low-density amorphous InGaZnO4 (5.24 g/cm³), Zn atom (bonded to 3 O and 1 H; to 4 O without the defect; 1.80 Å from the defect) at interstitial H (charge -1; as H on metal; nearest metals Zn at 1.6 Å, Zn at 1.8 Å, Zn at 3.3 Å, Ga at 3.4 Å and Ga at 3.7 Å) by r2SCAN (remark: not checked against measurements; a learned potential made the glass; usually not the lowest form at this charge; without the cell's charged background, about 0.2 eV higher per unit of positive charge; with the core hole its sign may differ) -> initial-state ΔBE(Zn 1s) vs. the Zn mean in the defect-free film -0.10 eV, initial-state contribution to the Zn 1s binding energy shift, referenced to the same atom with no defect present -0.10 eV